Simulation summary

crystal, symmetry, case, method, remark, result
zinc-blende ZnSe, F-43m, "Zn-site In, charge +1, no free-carrier scattering, 1e20 defects/cm³", r²SCAN + T-matrix and Boltzmann transport, this method missed its lab check on dopants that give free carriers; the defect's scattering is probably a little low, lattice thermal conductivity at room temperature with defect scattering from force-constant changes only 17.2 W/(m K)
3C-silicon carbide, F-43m, "C-site Re, charge +1, 2 unpaired electrons, Re relaxed off the site, no free-carrier scattering, 1e20 defects/cm³", r²SCAN + T-matrix and Boltzmann transport, this method missed its lab check on dopants that give free carriers; leaves out scattering by the defect's spin or reorientation, lattice thermal conductivity at room temperature with defect scattering from the mass difference only 168 W/(m K)
bixbyite indium oxide, Ia-3, "In-site Pb, C2-symmetric In site, charge +1, no free-carrier scattering", PBEsol (partly with r²SCAN force constants) + T-matrix and Boltzmann transport, the same calculation in r2SCAN missed its lab check on dopants that give free carriers; the defect's scattering is probably a little low, phonon thermal conductivity at room temperature and a defect density of 1 × 10¹⁷ cm⁻³ 12.8 W/(m K); lattice thermal conductivity at room temperature for a defect concentration of 1 × 10¹⁸ cm⁻³ 12.8 W/(m K); κ_lat(300 K) at a defect concentration of 1×10¹⁹ cm⁻³ 12.7 W/(m K); phononic thermal conductivity at room temperature with 1 × 10²⁰ defects per cubic centimeter 11.8 W/(m K); κ_L at room temperature with 1 × 10²¹ defects/cm³ 8.52 W/(m K)
B4 zinc oxide, -, "Zn-site Ru, charge +2, no free-carrier scattering, 1e20 defects/cm³", r²SCAN + T-matrix and Boltzmann transport, this method missed its lab check on dopants that give free carriers; the defect's scattering is probably a little low, in-plane (⊥ c) lattice thermal conductivity at room temperature 27.8 W/(m K); c-axis lattice thermal conductivity κ_L at room temperature 25.7 W/(m K)
indium gallium zinc oxide (ZnInGaO4), R3m, "Zn-site Mn, ordered model, charge +1, 4 unpaired electrons, no free-carrier scattering, 1e20 defects/cm³", HSE06 (partly with r²SCAN force constants) + T-matrix and Boltzmann transport, "the same calculation in r2SCAN missed its lab check on dopants that give free carriers; the defect's scattering is probably a little low; leaves out scattering by the defect's spin or reorientation; the real, disordered material conducts heat much less well", in-plane (⊥ c) lattice thermal conductivity at room temperature 25.0 W/(m K); c-axis lattice thermal conductivity κ_L at room temperature 16.8 W/(m K)